HfN (Fm-3m), under [100] uniaxial tensile stress
functional: r²SCAN
remark: past the first instability in r2SCAN
ρv² of the slowest elastic wave at 8.8% elongation: 55.6 GPa

TaLiO3 (R3c), LiNbO3-type crystal, [10-11] tensile test, cell otherwise free to relax
functional: r²SCAN
ρv² of the slowest elastic wave at 10% elongation: -0.5 GPa
ρv² of the slowest elastic wave at 12.5% elongation: -1.1 GPa

AlN (P63mc), wurtzite structure, in tension along [10-10], other stresses relaxed
functional: r²SCAN
ρv² of the slowest elastic wave at 15% elongation: 37.2 GPa

Mo (Im-3m), under (112)[-1-11] shear, all other stress components relaxed
functional: r²SCAN
minimum eigenvalue of the acoustic tensor at 17.5% shear strain: 9.8 GPa

CdTe (F-43m), under [100] uniaxial tensile stress
functional: r²SCAN
ρv² of the slowest elastic wave at 25% elongation: 0.6 GPa
ρv² of the slowest elastic wave at 30% elongation: -0.3 GPa

Si (Fd-3m), under (111)[11-2] shear, all other stress components relaxed
functional: r²SCAN
minimum eigenvalue of the acoustic tensor at 28% shear strain: 11.3 GPa

Cu (Fm-3m), under [100] uniaxial tensile stress
functional: r²SCAN
remark: past the first instability in r2SCAN
ρv² of the slowest elastic wave at 10% elongation: -1.7 GPa
ρv² of the slowest elastic wave at 15% elongation: -11.9 GPa
ρv² of the slowest elastic wave at 22.5% elongation: -22.6 GPa
ρv² of the slowest elastic wave at 30% elongation: -27.8 GPa

CaF2 (Fm-3m), fluorite structure, (001)[110] shear, other stress components relaxed
functional: r²SCAN
remark: past the first instability in r2SCAN
minimum eigenvalue of the acoustic tensor at 21% shear strain: 12.0 GPa
minimum eigenvalue of the acoustic tensor at 24.5% shear strain: 4.2 GPa

Al (Fm-3m), uniaxial tension along [100] superimposed on a constant hydrostatic pressure of 8 GPa, other stress components relaxed, stress and strain relative to the hydrostatic state
functional: r²SCAN
remark: past the first instability in r2SCAN
ρv² of the slowest elastic wave at 17.5% elongation: 13.8 GPa
ρv² of the slowest elastic wave at 20% elongation: 7.9 GPa
ρv² of the slowest elastic wave at 30% elongation: -8.5 GPa

WSi2 (I4/mmm), C11b crystal, shear plane (010), shear direction [100], cell otherwise free to relax
functional: r²SCAN
remark: past the first instability in r2SCAN
minimum eigenvalue of the acoustic tensor at 17.5% shear strain: 77.7 GPa
minimum eigenvalue of the acoustic tensor at 21% shear strain: -797.1 GPa
minimum eigenvalue of the acoustic tensor at 24.5% shear strain: -11.8 GPa

Ta (Im-3m), under a constant hydrostatic tension of 2 GPa, in tension along [111], other stresses relaxed, stress and strain counted from the hydrostatic state
functional: r²SCAN
remark: the structure may change to another form before the highest stress; past the first instability in r2SCAN
ρv² of the slowest elastic wave at 20% elongation: 21.4 GPa
ρv² of the slowest elastic wave at 32.5% elongation: -9.7 GPa

W (Im-3m), uniaxial tension along [111] superimposed on a constant hydrostatic pressure of 8 GPa, other stress components relaxed, stress and strain relative to the hydrostatic state
functional: r²SCAN
ρv² of the slowest elastic wave at 22.5% elongation: 40.8 GPa

Al2O3 (R-3c), corundum-type structure, in biaxial tension in (10-10), equal strains in the plane, free along its normal
functional: r²SCAN
remark: past the first instability in r2SCAN
stiffness of the softest long-wavelength acoustic mode at 9.4% biaxial strain: -91.2 GPa

TaN (P-6m2), WC-type, (0001)[1-100] shear under a constant hydrostatic pressure of 8 GPa, other stress components relaxed, stress and strain relative to the hydrostatic state
functional: r²SCAN
minimum eigenvalue of the acoustic tensor at 14% shear strain: 72.8 GPa

AlRu (Pm-3m), [001] shear on (110) at fixed hydrostatic p = 4 GPa, other σ_ij relaxed, σ and ε taken with respect to the unsheared state at p
functional: r²SCAN
remark: run without spin, though a magnetic state lies lower at the highest stress; past the first instability in r2SCAN
minimum eigenvalue of the acoustic tensor at 21% shear strain: 17.0 GPa

Ir (Fm-3m), [11-2] shear on (111) at fixed hydrostatic p = 8 GPa, other σ_ij relaxed, σ and ε taken with respect to the unsheared state at p
functional: r²SCAN
minimum eigenvalue of the acoustic tensor at 7% shear strain: 158.0 GPa
minimum eigenvalue of the acoustic tensor at 10.5% shear strain: 104.5 GPa

NbLiO3 (R3c), LiNbO3-type crystal, [0001] tensile test, cell otherwise free to relax
functional: r²SCAN
ρv² of the slowest elastic wave at 10% elongation: 8.7 GPa

SiC (P63mc), polytype 4H, laterally constrained uniaxial deformation normal to (10-10)
functional: r²SCAN
ρv² of the slowest elastic wave at 15% elongation: 96.9 GPa

Rh (Fm-3m), under a constant hydrostatic pressure of 8 GPa, in shear on (111) along [11-2], other stresses relaxed, stress and strain counted from the hydrostatic state
functional: r²SCAN
minimum eigenvalue of the acoustic tensor at 12.2% shear strain: 32.7 GPa

Ga2O3 (C2/m), β-Ga2O3 structure, b < c < a, β = 104°, uniaxial tensile stress along [010]
functional: r²SCAN
ρv² of the slowest elastic wave at 5% elongation: 33.8 GPa
ρv² of the slowest elastic wave at 7.5% elongation: 16.1 GPa

TiN (Fm-3m), stretched equally in all directions within (111), thickness unconstrained
functional: r²SCAN
stiffness of the softest long-wavelength acoustic mode at 6% biaxial strain: 133.6 GPa
stiffness of the softest long-wavelength acoustic mode at 8% biaxial strain: 101.2 GPa

TiSi2 (Fddd), C54 structure, axes b < a < c, in tension along [011], other stresses relaxed
functional: r²SCAN
ρv² of the slowest elastic wave at 10% elongation: 36.7 GPa

MgO (Fm-3m), in shear on (111) along [1-10], other stresses relaxed
functional: r²SCAN
remark: past the first instability in r2SCAN
minimum eigenvalue of the acoustic tensor at 17.5% shear strain: 36.0 GPa
minimum eigenvalue of the acoustic tensor at 21% shear strain: 19.1 GPa
minimum eigenvalue of the acoustic tensor at 24.5% shear strain: 3.0 GPa

CoSi2 (Fm-3m), fluorite-type structure, in shear on (001) along [110], other stresses relaxed
functional: r²SCAN
remark: the structure may change to another form before the highest stress; past the first instability in r2SCAN
minimum eigenvalue of the acoustic tensor at 14.9% shear strain: -13.4 GPa
minimum eigenvalue of the acoustic tensor at 21% shear strain: -8.0 GPa
minimum eigenvalue of the acoustic tensor at 35% shear strain: -41.7 GPa